Computed values

According to r²SCAN with semicore states, a Ga atom (bonded to 5 O at 1.84 to 2.11 Å) in am-Ga2O3 (defect-free, quenched sample 3) (remark: such values missed their lab check; a learned potential made the glass) has a C_Q(⁷¹Ga) of -14.5 MHz.

According to HSE06 + transition-state theory with r²SCAN prefactors, interstitial H in amorphous In-Ga-Zn oxide (In:Ga:Zn = 1:3:6) (154-atom sample no. 4) (remark: a learned potential made the glass; the activation energy is too high, to judge by measurements) has a log10 of the defect diffusivity in cm²/s, charge +1, 100 °C of -14.9, a log10 of the defect diffusivity in cm²/s, charge +1, 200 °C of -12.0, a log10 of the defect diffusivity in cm²/s, charge +1, 300 °C of -10.2 and a log10 of the defect diffusivity in cm²/s, charge +1, 400 °C of -8.9.

According to r2SCAN, the hcp Ru(0001) / Si-terminated fluorite CoSi2(111) junction (listed from the bottom up, matched at 13:7 surface cells, strained by up to 1%, each crystal's close-packed rows turned from the last one's by 5°) (remark: this method missed its lab check; an idealized interface) has an interfacial work of adhesion, CoSi2 overlayer on Ru of 3.91 J m⁻².

According to RPBE//r²SCAN+rVV10, the reaction H* + H* → H2(g) (recombinative desorption) at neighbouring atoms of two dimers in one row (Ge-H and Ge-H) on otherwise clean 2×1-reconstructed Ge(001) under an in-plane strain of −1.5% (2.48 nm² cell) (remark: r2SCAN+rVV10 missed its lab check on barriers) has an E_act of 1.24 eV and an activation energy of the reverse reaction starting from the adsorbed products of 0.78 eV.

At the PBE0-D3(BJ) level, gaseous CoCp(cod) (cod: 1,5-cyclooctadiene) shows a magnitude of the dipole moment of 0.09 D, an E(HOMO) of -5.48 eV, a calculated HOMO-LUMO energy gap of 5.13 eV, an E_ZPVE of 704.6 kJ mol⁻¹, a standard entropy S° at 298 K of 450 J/(mol K) and a harmonic ν̃ of the most intense IR band of 3005 cm-1.

At the optB88-vdW//rev-vdW-DF2 level, dissociation of adsorbed WOF into WO* and F* on Si-terminated t-WSi2(112) (tetragonal) (remark: this method puts whole depositions too far uphill) shows an energy change of the surface reaction, each species adsorbed on its own of -0.35 eV.

According to r²SCAN-D4/SMD//B3LYP-D4 with no outer waters and a literature proton hydration energy, the aqueous half-reaction [Ce(C2O4)(H2O)6]²⁺ + e⁻ ⇌ [Ce(C2O4)(H2O)6]⁺ (ligand, in any protonation state: oxalate) (remark: the same calculation in ωB97M-V/SMD missed its lab check; the method's mean absolute error on like measurements is 0.26 V; Ce's f orbital was held fixed, which can move it by several kJ/mol) has an E°_red (vs. SHE) of 0.96 V.

At the LAK + Boltzmann transport with a constant relaxation time level, B2Rh6Sn5 (P-62m) (r2SCAN structure) (remark: the same calculation in r2SCAN missed its lab check on Hall coefficients for a constant mean free path) shows a 295 K ordinary Hall coeff. (low field, B along a, − for electrons, + for holes) of 1.82 ×10⁻¹⁰ m³/C, an ordinary part of the weak-field Hall coefficient at 295 K for H//c (R_H < 0 if electron-like) of -4.22 ×10⁻¹⁰ m³/C and a 295 K ordinary Hall coeff. (low field, avg. over directions, − for electrons, + for holes) of -0.192 ×10⁻¹⁰ m³/C.

At the HSE06 level, interstitial F next to a F-for-O substitution in bixbyite indium sesquioxide (Ia-3) (in its lowest form at each charge) (remark: not checked against measurements) shows a relaxation volume of the defect with charge +1, electron chemical potential at the VBM of 9.3 Å3 and a trace of the relaxation volume tensor for q = +1, E_F at the CBM of 15.2 Å3.

According to transition-state theory on optB88-vdW//r²SCAN+rVV10, the reaction [C6H17N2Si]* + CoCp2 → C5H5* + [C6H17N2Si]Co(C5H5)* (CoCp2 = bis(cyclopentadienyl)cobalt) at a full inhibitor layer of bis(dimethylamino)dimethylsilane (bound by SiMe2(NMe2)2 → SiC6H17N2* + ½ H2; 0.7 per nm²) on bare Co(0001) surface (1.47 nm² cell, gas at 10 Pa) (remark: not checked against measurements; with estimated vibrations) has a log10 of the forward rate constant from the adsorbed state (s⁻¹) at 250 °C of -1.3.

According to transition-state theory on HSE06-D3(BJ)//r²SCAN+rVV10, tetrakis(dimethylamido)hafnium adsorbed on a full inhibitor layer of aniline (bound by aniline + OH* → C6H6N* + H2O; 3.9 per nm²), less one molecule per cell, on OH-terminated amorphous Ta2O5 (4.7 OH nm⁻²) (1.27 nm² cell) (remark: not checked against measurements; one patch of a glass that a learned potential made; the slab has a lower form; with estimated vibrations) has an Arrhenius desorption activation energy of the intact molecule at 250 °C of 0.70 eV, a log10 of the molecular desorption rate constant in s⁻¹ at 150 °C of 10.7 and a log10 of the molecular desorption rate constant in s⁻¹ at 250 °C of 12.3.

At the harmonic transition-state theory on rev-vdW-DF2 level, Al(C2H5)F(a) → Al(C2H5)(a) + F(a) on the Al-terminated (110) face of Al3Ti (remark: this method missed its lab check on barriers) shows a log10 k_f(200 °C) in s⁻¹ of 7.6, a log10 k_f(300 °C) in s⁻¹ of 8.5, a log10 k_f(400 °C) in s⁻¹ of 9.2 and a 300 °C reverse rate constant per site at unit coverages, log10(k/s⁻¹) of 11.8.

According to rev-vdW-DF2, substitutional N at the Si site 4.9 Å below the Ni/Si-terminated NiSi(111) surface (axes b < a < c) has a height of the nitrogen atom over the uppermost atoms of the pristine surface of -5.01 Å, a Δr(N) relative to the lattice site of 0.71 Å, a closest nitrogen–silicon contact distance of 1.92 Å, a closest nitrogen–nickel contact distance of 1.96 Å, a QTAIM charge of N of -1.50 e and a maximum relaxation distance of any host atom of 0.38 Å.

At the RPBE level, a single Cu atom adsorbed on the (100) surface (Al/Cu termination) of C2/m-structured CuAl (ideal cut, lowest-energy termination, cell with β = 125°) (remark: the same calculation in r2SCAN missed its lab check on pure metals' adatoms; a lower path may exist; a lower form of the defect may exist; this ideal face wouldn't be stable in equilibrium) shows an activation energy for migration across [0-10] of 0.99 eV and an activation energy for diffusion perpendicular to [0-10] (formation + migration), stoichiometric crystal at 300 °C of 1.67 eV.

According to r²SCAN+rVV10//rev-vdW-DF2, Al(CH3)* → Al* + CH3* on Cu(111) (remark: this method puts whole depositions too far uphill) has an energy change of the surface reaction, each species adsorbed on its own of 1.11 eV.

According to LAK on r²SCAN geometries, an O atom (bonded to 4 In; 3.52 Å from the defect) at an O vacancy holding one H (charge +1; as H on metal; the missing O was bonded to 3 In and 1 Ga; nearest metals In at 2.0 Å, Ga at 2.0 Å, In at 2.7 Å, In at 3.3 Å and Ga at 3.6 Å) in amorphous In-Ga-Zn oxide (In:Ga:Zn = 2:1:1) (remark: such values missed their lab check; a learned potential made the glass) has a ¹⁷O quadrupolar coupling constant C_Q of -1.32 MHz.

According to transition-state theory on ωB97M-V//r²SCAN+rVV10, the reaction OH* + BuPO3H2 → O2P(OH)Bu* + H2O (BuPO3H2 = butylphosphonic acid) on amorphous MoO3 with 4.1 × 10¹⁴ OH/cm² (model of Mo native oxide) (1.46 nm² cell, gas at 10 Pa) (remark: not checked against measurements; one patch of a glass that a learned potential made; the path is probably at a poor site) has an Arrhenius desorption energy E_des of the gaseous product, T = 250 °C of 1.07 eV and a 250 °C desorption rate constant of the gaseous product, as log10(k/s⁻¹) of 6.8.

According to DD-PBE0 + transition-state theory with r²SCAN prefactors, hydrogen interstitial in low-density a-InGaZnO4 with a density of 4.75 g cm⁻³ (mean over sites) (remark: a learned potential made the glass; not checked against measurements; in r2SCAN it would probably ionise first at some sites; a larger cell would probably lower r2SCAN's barrier at some sites) has a log10(k/s⁻¹) for the lowest-barrier M–H → hydroxyl conversion at 100 °C, q = -1 of -3.3, a log10(k/s⁻¹) for the lowest-barrier M–H → hydroxyl conversion at 250 °C, q = -1 of 1.4 and a log10(k/s⁻¹) for the lowest-barrier M–H → hydroxyl conversion at 400 °C, q = -1 of 4.1.

According to HSE06 on r²SCAN geometries, an O atom (bonded to 1 In, 1 Ga and 2 Zn at 1.86 to 2.13 Å) in amorphous In-Ga-Zn oxide (In:Ga:Zn = 1:1:2) (defect-free, quenched sample 4) (remark: such values missed their lab check; a learned potential made the glass) has a ¹⁷O quadrupolar coupling constant C_Q of 3.81 MHz.

According to scalar-relativistic r²SCAN, the isolated neutral O–Cl diatomic system (lowest electronic state found, classical scattering by the repulsive part of the potential, O striking Cl at rest, by laboratory energy) (remark: not checked against measurements) has a S_n at 145 eV of 125 eV Å², a S_n at 435 eV of 223 eV Å², a S_n at 1451 eV of 314 eV Å² and a S_n at 4354 eV of 374 eV Å².

According to PBEsol, perovskite BaTiO3 with 2 Ta for Ti and 1 Ba vacancy in 8 formula units (lowest arrangement found, stress-free, space group Cm, pseudocubic axes a ≤ b ≤ c, single domain at 0 K and fixed strain) (remark: the same calculation in r2SCAN+rVV10 missed its lab check; the cell is polar, so this may be a frozen ferroelectric's response) has a static relative permittivity ε_r (lowest principal value) of 57.1, an intermediate principal static dielectric constant of 107 and a static relative permittivity ε_r (maximum principal value) of 109.

At the HSE06 level, V_O defect in the interface region of HfO2 on Si(001) (2.7 Å into the amorphous HfO2 from interface 1, the upper (001) face of Si against HfO2, at a site bonded to 3 Hf) (remark: one site in one model; this method missed its lab check) shows a 177Hf isotropic hyperfine interaction at the main spin-bearing atom, charge state +1 of 186.8 MHz.

At the ωB97M-V//ωB97X-D3(BJ) level, gaseous RuCpH(CO) (name: carbonyl(cyclopentadienyl)hydridoruthenium) shows a Ru 4d weight in the hole orbital created by vertical ionization of 68 %, a C 2p weight in the hole orbital created by vertical ionization of 23 %, a H 1s weight in the hole orbital created by vertical ionization of 4 % and an RMS radius of the orbital vacated by vertical ionization of 1.6 Å.

At the r²SCAN+rVV10 level, a shorted capacitor of polar (Pca21) Hf0.5Zr0.5O2 (111) between Rh(111) electrodes (6 cation planes thick, ordered alloy, fcc Rh strained to fit the film, abrupt single-domain model, polarization counted from cubic fluorite, polarized from bottom to top, with one O vacancy just above cation plane 1 from the bottom (by its place in the cubic fluorite), on a site that is fourfold in the bulk, one per 45 Å², neutral cell) (remark: not checked against measurements) shows a vacancy formation energy E_f (O2 reference at 0 K, no correction) of 4.31 eV, a Bader electron transfer from the defect to the bottom electrode atoms of 0.84 and a defect-induced change in total Bader electron population of the top electrode's host atoms of 0.04.